crystal  symmetry  theory  remark  mixing energy relative to SnSe and SnS in the Fm-3m structure [meV/atom]
Sn4Se3S  Pm-3m  LDA  doubtful: it includes the strain energy of another functional's geometry  10.10
ordered SnSe0.25S0.75  Pm-3m  PBEsol  doubtful: the cell and its end members may not have kept one structure  11.04